First-principles data

GGA-PBEsol gives monoclinic Y2Sc2AlN5 (C2/m, #12) a ΔH_f of -1.71 eV per atom. GGA-PBE gives monoclinic Ni2AuAg (C2/m, #12) (magnetic moments reversed on every other (001) plane) a density of 12.10 g cm⁻³ and a nearest-neighbor distance averaged over all atoms of 2.685 angstrom.